Computed values

## wurtzite-derived Mg<sub>2</sub>SbN<sub>3</sub>
evGW@r2SCAN results
calculated VBM–CBM gap: 3.19 eV

## In<sub>4</sub>AlP<sub>3</sub>Sb<sub>2</sub> (space group No. 44)
r²SCAN results
calculated VBM–CBM gap: 0.43 eV

## C<sub>4</sub>H<sub>6</sub>N<sub>2</sub>S<sub>2</sub>Sn (space group No. 59), at a pressure of 4 GPa
HSE06+D3 results
calculated VBM–CBM gap: 4.67 eV

## TiNb<sub>3</sub>Co<sub>2</sub>Si<sub>4</sub> (space group No. 5)
HSE06 results
calculated VBM–CBM gap: 0.00 eV

## CrTi<sub>5</sub>HfN<sub>7</sub> (space group No. 160)
PBEsol results
calculated VBM–CBM gap: 0.00 eV

## C<sub>4</sub>H<sub>6</sub>O<sub>2</sub>Se<sub>2</sub> (space group No. 2), cell parameters taken from C<sub>4</sub>H<sub>6</sub>O<sub>2</sub>S<sub>2</sub>
TASK results
calculated VBM–CBM gap: 2.40 eV

## TiTe<sub>3</sub> (space group No. 123), (110)-plane biaxial strain: -2%
vdW-DF2 results
calculated VBM–CBM gap: 0.00 eV

## V<sub>6</sub>Ni<sub>3</sub>Pt (space group No. 38)
r²SCAN results
calculated VBM–CBM gap: 0.00 eV

## Au<sub>2</sub>ZnSiS<sub>3</sub>Se (space group No. 8)
r2SCANh results
calculated VBM–CBM gap: 1.88 eV

## Hf<sub>3</sub>V<sub>2</sub>C<sub>3</sub>N<sub>2</sub> (space group No. 139)
PBEsol+DMFT results
calculated VBM–CBM gap: 0.00 eV

## C18H18Br2N2O2 (space group P-1), at 1 GPa
evGW@r2SCAN results
calculated VBM–CBM gap: 6.12 eV

## RbAuF6 (space group R-3)
r2SCAN0 results
calculated VBM–CBM gap: 5.62 eV